compound & space group & case & functional & remark & result \\
\hline
Ga2Se3 & - & (010) film, about 12 Å thick & DFT (PBE) & - & unit-cell edge length a 6.774 angstrom; b 6.810 angstrom; mean nearest-neighbour distance 2.401 angstrom; thickness between the outermost atoms 10.35 angstrom \\
PtRu$_{3}$O$_{8}$ & No. 65 & $\mathrm{N_{O}}$ (site 2 of 3), doped with 3.12% nitrogen & DFT (PBEsol) & doubtful: the average over energy may be far from the value at the Fermi level itself, and can even change the other way & D(E) averaged from about 0.4 eV below to about 0.4 eV above E$_{F}$ 0.518 states/eV per atom \\
CuGaInO$_{4}$ & No. 160 & - & HSE03 & - & highest spin magnetic moment among all atomic sites 0.772 Bohr magnetons \\
ScInTa2O8 & Cm & - & DFT (r2SCAN) & - & formation energy -2.93 eV/atom \\